Ba1 Fe3 Mn3 O11 [Cmcm, No. 63] / r2SCAN+U / N_v at 300 K: 1.7e+20 cm^-3 / separation of the two highest valence bands in the VBM spin channel: 0.00 eV / energy distance to the opposite-spin VBM: 1.02 eV
Np1 Rb3 S8 Tm3 [R-3m, No. 166] / r2SCAN+rVV10 / N_v at 300 K: 5.3e+19 cm^-3 / separation of the two highest valence bands in the VBM spin channel: 0.06 eV / energy distance to the opposite-spin VBM: 0.61 eV
Rb3 Te6 U2 Y1 [C2/m, No. 12] / r2SCAN+rVV10 / N_v at 300 K: 6.7e+20 cm^-3 / separation of the two highest valence bands in the VBM spin channel: 0.00 eV / energy distance to the opposite-spin VBM: 1.43 eV
O6 Ta1 V2 [Amm2, No. 38] / r2SCAN+U / N_v at 300 K: 7.9e+19 cm^-3 / separation of the two highest valence bands in the VBM spin channel: 0.26 eV / energy distance to the opposite-spin VBM: 1.70 eV
KGdF4 [Pnma] / r2SCAN / N_v at 300 K: 1.5e+21 cm^-3 / separation of the two highest valence bands in the VBM spin channel: 0.00 eV / energy distance to the opposite-spin VBM: 0.07 eV
Cs2PuO2Br4 [P21/c] / r2SCAN+rVV10 / N_v at 300 K: 3.3e+20 cm^-3 / separation of the two highest valence bands in the VBM spin channel: 0.00 eV / energy distance to the opposite-spin VBM: 0.14 eV
Br6 Fr2 Gd1 Li1 [Fm-3m, No. 225] / r2SCAN+rVV10 / N_v at 300 K: 4.2e+20 cm^-3 / separation of the two highest valence bands in the VBM spin channel: 0.00 eV / energy distance to the opposite-spin VBM: 0.00 eV
Li6 O7 Rh2 [P-1, No. 2] / r2SCAN / N_v at 300 K: 7.4e+19 cm^-3 / separation of the two highest valence bands in the VBM spin channel: 0.25 eV / energy distance to the opposite-spin VBM: 0.25 eV
Fe1 Np1 O6 Ra2 [I4/mmm, No. 139] / r2SCAN+U / N_v at 300 K: 2.2e+20 cm^-3 / separation of the two highest valence bands in the VBM spin channel: 1.47 eV / energy distance to the opposite-spin VBM: 0.82 eV
K2UBr4Cl2 [C2/m] / r2SCAN+U / N_v at 300 K: 3.4e+20 cm^-3 / separation of the two highest valence bands in the VBM spin channel: 0.02 eV / energy distance to the opposite-spin VBM: 0.92 eV
AgMn6(P3O10)(P2O7)2 [P21/m] / r2SCAN+U / N_v at 300 K: 5.6e+19 cm^-3 / separation of the two highest valence bands in the VBM spin channel: 0.11 eV / energy distance to the opposite-spin VBM: 0.14 eV
Br7 Fe2 K2 [P-1, No. 2] / r2SCAN+U+rVV10 / N_v at 300 K: 4.9e+20 cm^-3 / separation of the two highest valence bands in the VBM spin channel: 0.13 eV / energy distance to the opposite-spin VBM: 0.44 eV
Br6 Li1 Mo1 Na1 [P-31c, No. 163] / r2SCAN+U+rVV10 / N_v at 300 K: 9e+19 cm^-3 / separation of the two highest valence bands in the VBM spin channel: 0.00 eV / energy distance to the opposite-spin VBM: 0.38 eV
Ir1 Li4 O6 Tc1 [C2, No. 5] / r2SCAN / N_v at 300 K: 2.9e+20 cm^-3 / separation of the two highest valence bands in the VBM spin channel: 0.26 eV / energy distance to the opposite-spin VBM: 0.32 eV
PbFeCr2F8 [P-1] / r2SCAN+U / N_v at 300 K: 1.6e+21 cm^-3 / separation of the two highest valence bands in the VBM spin channel: 0.03 eV / energy distance to the opposite-spin VBM: 2.32 eV
Cu1 F11 Na1 Zr2 [P-1, No. 2] / r2SCAN / N_v at 300 K: 1.7e+21 cm^-3 / separation of the two highest valence bands in the VBM spin channel: 0.78 eV / energy distance to the opposite-spin VBM: 0.82 eV